{"formula": "body-centered cubic Mo", "case": "under biaxial strain of +0.8% in the (001) plane", "xc": "DFT-PBEsol", "resistivity–mean free path product in the basal plane [10⁻¹⁶ Ω m²]": 6.017, "ρ0λ along c [10⁻¹⁶ Ω m²]": 5.853, "energy relative to the unstrained structure [meV/atom]": 3.576, "avg. in-plane stress (+ = tension) [GPa]": 4.406}